Computed values

r2SCAN ΔSCF run on amorphous InGaZnO4 generated with a cooling rate of 270 K/ps, O atom (of a hydroxyl; neighbours Zn at 1.97 Å (which has 4 O), In at 2.29 Å (6 O), In at 2.50 Å (6 O); H at 0.987 Å; 0.99 Å from the defect) at interstitial H (charge -1; as a hydroxyl; nearest metals Zn at 2.2 Å, Zn at 2.3 Å, In at 2.5 Å, In at 2.6 Å and In at 2.7 Å) (remark: a learned potential made the glass; metals trap two of the electrons, and in HSE06 such forms are almost never as stable as charge +1; includes a lasting rearrangement of the glass; without the cell's charged background, about 0.2 eV higher per unit of positive charge) finished: O 1s XPS binding energy shift vs. the mean over O atoms in the defect-free film = 1.08 eV